DFT results

We ran DFT-LDA on Pb3C2Ge (P3m1) (remark: doubtful: the k-mesh, or the interpolation on it, may be too coarse) and found that its density of states within about 0.2 eV of the Fermi energy is 0.223 states/eV per atom.

When a sheet of WSe$_{2}$ (lattice parameters set to WS$_{2}$ values) is calculated with hybrid DFT (HSE06), the EA is 3.34 eV.

We ran DFT (r2SCAN) on rock-salt VC and found that its density of states within about 0.2 eV of the Fermi energy is 0.547 states/eV per atom and its mean Fermi velocity ⟨v$_{F}$⟩ is 4.818 10⁵ m/s.

We ran revPBE on SiSn (Cm) and found that its enthalpy of formation is 0.37 eV per atom.

We ran DFT (PBEsol) on TlScS2 (P63/mmc) (+1% biaxial strain in the (0001) plane) and found that its static k value is 27.9.

We ran DFT (PBE) on CaAl$_{2}$ZrO$_{6}$ (P4/mmm) and found that its CBM effective mass is 0.62 m_0.

We ran DFT (r2SCAN) on AgNiSn (I4/mmm) and found that its enthalpy of formation is 0.05 eV per atom.

We ran MACE-MPA-0 (machine-learned potential) on LaNi$_{4}$Cu (P-6m2) and found that its mean atomic volume is 14.7 A^3/atom.